DFT results

r2SCAN+rVV10 predicts that the reaction Hacac → C5H7O2* + H* (by C-H scission, with the H going to the surface's N; Hacac = acetylacetone (enol)) on clean TiN (100) facet (1.16 nm² cell) has a Bader net atomic charge of the reacting Ti at the saddle point of 1.88 e, a Bader net atomic charge of the reacting N at the saddle point of -1.73 e, a Bader net atomic charge of the reacting C at the saddle point of -0.23 e and a Bader net atomic charge of the reacting H at the saddle point of 0.28 e.